Computed values

ZnCdSn2Sb4 [I-4]
functional: WC
incompressibility: 44 GPa

B4 Nb1 Ta3 [Pm3̄m]
functional: PET-OMat-S (machine-learned potential)
incompressibility: 242 GPa